compound  functional  remark  defect segregation energy with respect to bulk IrAl (negative = bound) [eV]
Ir vacancy diffusion along the Σ3(112)[1-10] symmetric tilt grain boundary in CsCl-type IrAl  RPBE  not checked against measurements  0.22